Calculated properties

Compound & Case & Functional & Remark & Binding energy of occupied level 49, counted from the highest, with levels of like energy grouped [eV] & Binding energy of occupied level 50, counted from the highest, with levels of like energy grouped [eV] & Binding energy of occupied level 51, counted from the highest, with levels of like energy grouped [eV] & Binding energy of occupied level 52, counted from the highest, with levels of like energy grouped [eV] & Binding energy of occupied level 53, counted from the highest, with levels of like energy grouped [eV] & Binding energy of occupied level 54, counted from the highest, with levels of like energy grouped [eV] \\
\hline
gaseous Cu(OH)(iPr-amd) & name: (N,N'-diisopropylacetamidinato)(hydroxo)copper & G0W0@ωB97X-D3(BJ)//ωB97X-D3(BJ) & not checked against measurements & 22.4 & 23.6 & 23.7 & 25.1 & 26.9 & 28.7 \\